Calculated properties

| crystal | space group | method | result |
|---|---|---|---|
| NbNSe | Pmmn | r2SCAN+rVV10 | mass per unit volume 5.54 g/cm³; E_compound − E_competing phases 113 meV/atom; E_coh 5.73 eV/atom |
| Cs2KMg3P3 | P4/nmm | r2SCAN+rVV10 | mass per unit volume 3.20 g/cm³; E_compound − E_competing phases 0 meV/atom; E_coh 2.88 eV/atom |
| Zr2Ge | P6_222 | r2SCAN | mass per unit volume 7.02 g/cm³; E_compound − E_competing phases 18 meV/atom; E_coh 5.88 eV/atom; electronic DOS g(E_F) 0.47 per eV per atom |
| W4B | C2/m | r2SCAN | mass per unit volume 17.80 g/cm³; E_compound − E_competing phases 171 meV/atom; E_coh 7.60 eV/atom; electronic DOS g(E_F) 0.44 per eV per atom |
| Al4Ge3 | Fd-3m | r2SCAN | mass per unit volume 3.58 g/cm³; E_compound − E_competing phases 125 meV/atom; E_coh 3.59 eV/atom; electronic DOS g(E_F) 0.17 per eV per atom |
| Ti2AlO4 | Fd-3m | r2SCAN+U | mass per unit volume 4.20 g/cm³; E_compound − E_competing phases 12 meV/atom |
| Zr2Co3Al | R-3m | r2SCAN | mass per unit volume 7.22 g/cm³; E_compound − E_competing phases 120 meV/atom; E_coh 5.19 eV/atom; electronic DOS g(E_F) 0.87 per eV per atom |
| AuCu2Ge | P2_1/m | r2SCAN | mass per unit volume 11.13 g/cm³; E_compound − E_competing phases 58 meV/atom; E_coh 3.75 eV/atom; electronic DOS g(E_F) 0.29 per eV per atom |
| BiCdNa | P4/nmm | r2SCAN+rVV10 | mass per unit volume 6.72 g/cm³; E_compound − E_competing phases 12 meV/atom; E_coh 1.99 eV/atom; electronic DOS g(E_F) 0.00 per eV per atom |
| LaW2As5 | P4/mmm | r2SCAN+rVV10 | mass per unit volume 9.64 g/cm³; E_compound − E_competing phases 267 meV/atom; E_coh 4.81 eV/atom; electronic DOS g(E_F) 0.61 per eV per atom |
| La3ScGe3 | C2/c | r2SCAN | mass per unit volume 5.83 g/cm³; E_compound − E_competing phases 61 meV/atom; E_coh 4.83 eV/atom; electronic DOS g(E_F) 0.08 per eV per atom |
| V11MnN6H2 | Imm2 | r2SCAN | mass per unit volume 6.10 g/cm³; E_compound − E_competing phases 93 meV/atom; E_coh 5.28 eV/atom; electronic DOS g(E_F) 0.45 per eV per atom |